{"formula": "single interstitial B atom in a-W2N", "case": "relaxation started from the biggest holes in the network, averaged over sites", "xc": "r2SCAN", "remark": "a learned potential made the glass", "Bader charge of B (at rest) [e]": 0.09, "Bader volume of B (at rest) [Å³]": 7.8, "magnetic moment of B (at rest) [μB]": 0.0, "distance from B to its nearest atom (at rest) [Å]": 1.68}
{"formula": "Si", "case": "boron-hydrogen pair (B_Si–H_i), ground-state structure at each charge state q", "xc": "r2SCAN", "relaxation volume (charge 0) [Å³]": -6.9, "slope of the formation energy with tensile biaxial strain in the (001) plane (charge 0) [meV/%]": 53, "slope of the formation energy with tensile strain under uniaxial stress along [110] (charge 0, minimum over orientations) [meV/%]": 4, "slope of the formation energy with tensile strain under uniaxial stress along [110] (charge 0, maximum over orientations) [meV/%]": 46}